Simulation summary

the molybdenum phosphide Mo5P4 (#87) was studied in PBE, where its calculated bandgap energy equals 0.00 eV. Within r2SCAN, Ca2MnFeSn2 intermetallic (#129) is found to have a formation enthalpy of -0.41 eV per atom. the vanadium technetium fluoride V3Tc2F15 (#9) was studied in r²SCAN+U, where its largest atom-resolved magnetic moment equals 2.07 μ_B, its magnetization equals 0.09 T and its energy gain of the FM state over the most stable alternative spin configuration equals -76.8 meV per magnetic atom. Within PBEsol+DMFT at 600 K with a fixed double counting, paramagnetic, the manganese nickel nitride MnNi3N (#221) (double counting: fixed, kelvin: 600) is found to have a charge gap of the paramagnetic DMFT solution of 0.0 eV, a largest long-time local moment (z component, paramagnetic DMFT) of 4.0 μ_B and a largest DMFT instantaneous local moment m_inst along the spin quantisation axis of 4.12 μ_B. the barium cobalt oxide Ba3Co3O8 (#11) was studied in r²SCAN+U, where its net spin moment equals 0.00 μB/atom. α-cesium orthomolybdate was studied in r²SCANh, where its net spin moment equals 0.00 μB/atom. Hf5Sn2Te2S10 (#12) (NSP calculation) was studied in r²SCAN+rVV10, where its calculated min. direct gap equals 0.72 eV. Within r²SCAN+rVV10, the strontium nickel oxide SrNi3O6 (#146) is found to have a calculated bandgap energy of 0.68 eV. Within r²SCAN+rVV10, HgAu2S2 (C2/c) is found to have a volume of 25.4 Å^3/atom. Within r²SCAN+rVV10, K2ThBi2 intermetallic (#166) is found to have a formation enthalpy of -0.46 eV per atom. Within r2SCAN, CdPd(CN)6 (#225) is found to have a volume of 23.6 Å^3/atom. the manganese iron nickel arsenide Mn2Fe3NiAs2 (#38) was studied in r2SCAN (remark: the magnetic order is undecided), where its largest atom-resolved magnetic moment equals 3.79 μ_B, its magnetization equals 0.93 T, its spin polarization ratio at the Fermi energy (absolute value) equals 17 % and its energy gain of the FM state over the most stable alternative spin configuration equals -32 meV per magnetic atom.